Calculated properties

alpha-GaN, Fe_Ga–Li_Ga center, q = -2, point group Cs by RPBE at r2SCAN's lattice -> average Li–N bond length over 4 bonds to the defect Li 2.002 Å